DFT-PBEsol gives CdZn3Te4 (P-4m2) a frequency of the lowest Γ-point optical mode (negative values denote imaginary frequencies) of 36.72 cm^-1.